Simulation summary

Compound  Symmetry  Case  Method  Remark  Result
MoReS2TeSe  Pm  1 + 1 superlattice  DFT (r2SCAN)  -  density of electronic states g(E) within roughly 0.4 eV on either side of the Fermi level 0.405 states/eV per atom
Fe$_{2}$Co$_{3}$Pt$_{3}$  #115  -  DFT-PBEsol  -  density of electronic states g(E) within roughly 0.4 eV on either side of the Fermi level 0.914 states/eV per atom; spin polarisation in the vicinity of the Fermi level -50.39 %; largest atomic spin magnetic moment 3.036 Bohr magnetons
ordered ZrSSe$_{0.5}$Te$_{0.5}$  #156  -  PBE+D3(BJ)  doubtful  density of electronic states g(E) within roughly 0.4 eV on either side of the Fermi level 0.197 states/eV per atom
PbSiCSn  Pmn21  -  PBEsol+SOC  -  density of electronic states g(E) within roughly 0.4 eV on either side of the Fermi level 0.345 states/eV per atom
TaCo$_{2}$Al  #123  -  DFT-PBE  -  density of electronic states g(E) within roughly 0.4 eV on either side of the Fermi level 0.757 states/eV per atom
Nb2Mo3W3  R-3m  1 + 1 superlattice  DFT-PBEsol  -  density of electronic states g(E) within roughly 0.4 eV on either side of the Fermi level 0.475 states/eV per atom
NiCuIn  #156  -  PW91  -  density of electronic states g(E) within roughly 0.4 eV on either side of the Fermi level 0.685 states/eV per atom
Bi2FeRuO6  R3  1 + 1 superlattice  DFT-PBEsol  doubtful: the average over energy may be far from the value at the Fermi level itself, and can even change the other way  density of electronic states g(E) within roughly 0.4 eV on either side of the Fermi level 0.694 states/eV per atom
HfMgZn$_{4}$  #51  periodic 2/2 multilayer  vdW-DF2  -  density of electronic states g(E) within roughly 0.4 eV on either side of the Fermi level 0.497 states/eV per atom
ordered ThPSe$_{0.5}$S$_{0.5}$  #99  periodic 1/1 multilayer  revTPSS  doubtful: the cells may differ in a second way, such as a distortion that only some of them made, so their differences needn't come from the stated change  density of electronic states g(E) within roughly 0.4 eV on either side of the Fermi level 0.308 states/eV per atom
LiCdB$_{2}$  #187  periodic 1/1 multilayer  DFT (r2SCAN)  -  density of electronic states g(E) within roughly 0.4 eV on either side of the Fermi level 0.220 states/eV per atom
KLaRu$_{2}$O$_{6}$  #123  -  MS2  -  density of electronic states g(E) within roughly 0.4 eV on either side of the Fermi level 0.455 states/eV per atom; spin polarisation in the vicinity of the Fermi level 4.52 %
TaMoSe2S2  P3m1  4 + 4 superlattice  DFT (LDA)  -  density of electronic states g(E) within roughly 0.4 eV on either side of the Fermi level 0.365 states/eV per atom
Cu3TeSe  Pmm2  3 + 3 superlattice  DFT (r2SCAN)  -  density of electronic states g(E) within roughly 0.4 eV on either side of the Fermi level 0.408 states/eV per atom
Ni$_{4}$GaGeAl$_{2}$  #123  periodic 1/1 multilayer  WC  -  density of electronic states g(E) within roughly 0.4 eV on either side of the Fermi level 0.394 states/eV per atom
ordered TaSe$_{1.75}$S$_{0.25}$  #8  -  DFT (LDA)  doubtful  density of electronic states g(E) within roughly 0.4 eV on either side of the Fermi level 0.642 states/eV per atom
CoRhNi$_{2}$Cu$_{2}$  #156  periodic 2/2 multilayer  DFT (LDA)  -  density of electronic states g(E) within roughly 0.4 eV on either side of the Fermi level 1.186 states/eV per atom; spin polarisation in the vicinity of the Fermi level -39.54 %; largest atomic spin magnetic moment 1.582 Bohr magnetons
BaSrTiRuO$_{6}$  #99  periodic 1/1 multilayer  DFT-PBEsol  doubtful  density of electronic states g(E) within roughly 0.4 eV on either side of the Fermi level 0.367 states/eV per atom; largest atomic spin magnetic moment 0.003 Bohr magnetons
CaF2-type NiSi$_{2}$  -  -  rSCAN  -  density of electronic states g(E) within roughly 0.4 eV on either side of the Fermi level 0.267 states/eV per atom
BiRuO$_{3}$  #161  -  DFT-PBE  doubtful  density of electronic states g(E) within roughly 0.4 eV on either side of the Fermi level 0.630 states/eV per atom
Mo2TiVSi4  Pmm2  -  DFT (r2SCAN)  -  density of electronic states g(E) within roughly 0.4 eV on either side of the Fermi level 0.552 states/eV per atom
KInOSe  #25  -  DFT-PBEsol  -  density of electronic states g(E) within roughly 0.4 eV on either side of the Fermi level 0.135 states/eV per atom
MnFeCoNi$_{2}$  #7  periodic 2/2 multilayer  DFT (r2SCAN)  -  density of electronic states g(E) within roughly 0.4 eV on either side of the Fermi level 0.780 states/eV per atom; spin polarisation in the vicinity of the Fermi level -61.87 %; largest atomic spin magnetic moment 3.486 Bohr magnetons
MoWRe6  P-6m2  1 + 1 superlattice  DFT-PBEsol  -  density of electronic states g(E) within roughly 0.4 eV on either side of the Fermi level 0.979 states/eV per atom